Simulation summary

ReRh2Al3 (P4/mmm)
functional: r2SCAN
density of states N(E) averaged over approximately E_F ± 0.4 eV: 0.513 states/eV per atom
highest Γ-point phonon frequency of the simulation cell: 405.6 1/cm

AgCdInSe3 (Cm)
functional: HSE06
theoretical minimum direct band gap: 0.748 eV